DFT results

According to LDA, the (11-20) surface of InAlAs2 [P3m1] (12.4 Å film) has an E_vac − E_VBM of 5.16 eV.
At the r²SCAN+rVV10 level, a substitutional Cr dopant in Ni (nickel) (1/27 substitution) shows an electronic DOS in a window of about ±0.4 eV centered on the Fermi energy of 1.176 states/eV per atom, a spin polarization around the Fermi energy of -58.78 % and a maximum local spin moment of 2.542 μB.
According to r2SCAN, Ni replacing Zn (next to 1 Al, 8 Au and 5 Zn) in tetragonal Au5Zn4Al [P4/mmm] (1/16 substitution) has an avg. dopant–NN distance (14 neighbors) of 2.902 angstrom and a change in cell volume per atom of -0.498 %.
According to MACE-MPA-0 (machine-learned potential), a neutral Fe vacancy (site 2 of 3) in tetragonal Fe3Co [P4/nmm] (32-site supercell, μ_Co at the Co-rich limit) has an energy of formation of 2.09 eV.
According to PBEsol, monoclinic La2YLuO6 [P21/c] has an ε(0) of 37.8.
At the HISS level, Si replacing Mo in monoclinic MoAs2 (molybdenum diarsenide) [C2/m] (1/12 substitution) (remark: doubtful: the cell isn't fully relaxed) shows an electronic DOS in a window of about ±0.4 eV centered on the Fermi energy of 0.204 states/eV per atom.
At the PET-OMat-S (machine-learned potential) level, monoclinic Hf3ZnGa3 [C2/m] shows a wavenumber of the lowest-lying optical phonon at the Brillouin zone centre (negative if imaginary) of 55.05 cm^-1.
At the r2SCAN level, monoclinic Ca6Mg3Cu10Au2Ga9 [C2] (dopant pair: middle) shows an electronic DOS in a window of about ±0.4 eV centered on the Fermi energy of 0.441 states/eV per atom and a defect–defect interaction energy (negative if attractive) of 0.018 eV.
According to PBEsol, Ga3Al2SbN3As3 [P31m] has a cell volume per atom of 16.9 Å3/atom.
At the rMS-RPBEl level, monoclinic Ba3AuAg3 [C2/m] (remark: doubtful: it includes the strain energy of another functional's geometry) shows a ΔHf of -0.38 eV/atom.
At the HSE06 level, the (100) surface of tetragonal NaLi2AgI4 [I-42m] (13.2 Å thin film) shows an E_vac − E_VBM of 6.68 eV.
According to PBEsol, Ge replacing Al in hexagonal AlB2 (aluminium diboride) [P6/mmm] (1/8 substitution) has a substitution energy of 2.22 eV.
According to r2SCAN, rhombohedral CoCuSn6 [R-3] (remark: without LO-TO splitting) has a highest optical phonon frequency at Γ of 241 cm^-1.
According to r²SCAN+SOC, the (010) surface of monoclinic YPt2In [P21/m] (4.4 Å thin film) has a WF of 3.81 eV.
At the r2SCAN level, the (001) surface of orthorhombic TiTe (titanium(II) telluride) [Pnma] (10.0 Å thin film) shows an electronic DOS in a window of about ±0.2 eV centered on the Fermi energy of 0.652 states/eV per atom.
At the vdW-DF2 level, the (11-20) surface of Co3PtCu3 [R3m] (5.1 Å film) shows a net magnetization of 0.76 μB per atom.